Computed values

Compound; Space group; Theory; Bulk modulus B0 [GPa]
Cu2PdZn4; I4/mmm, #139; HSE; 101